DFT results

When SnGe3O8 in Immm, #71 is calculated with r2SCAN meta-GGA, the lowest zone-center optical phonon frequency (negative if imaginary) is 133.6 cm-1, the mean phonon thermal conductivity κ_ph at a temperature of 300 K is 22.73 W/m·K and the isotopically pure lattice thermal conductivity κ_pure at 300 K, averaged over x, y and z is 23.59 W/m·K.
We ran DFT (PBEsol) on CsCu4P3 in R-3m and found that its mean atomic volume is 17.9 Å³ per atom.
When rock-salt SrO (-0.8% biaxial strain parallel to (001)) is calculated with DFT-LDA, the computed E_g (direct) is 3.107 eV. When unstrained SrO (NaCl structure, Fm-3m) is measured, the smallest direct gap is 5.79 eV (2 K, at X).
When Cs6Au2I3Br in C2, #5 is calculated with PET-OMat-S (machine-learned potential), the bulk elastic modulus is 8 GPa.